DFT results

orthorhombic MgSc5Cu6 (Immm, no. 71) / PET-OMat-S (machine-learned potential) / shear modulus (Hill average) 35.38 GPa / Young's modulus (Hill average) 92.72 GPa / Poisson's ratio (Hill average) 0.310 / longitudinal speed of sound in a polycrystal 5.003 km/s / transverse speed of sound in a polycrystal 2.623 km/s / elastic Debye temperature 339.9 K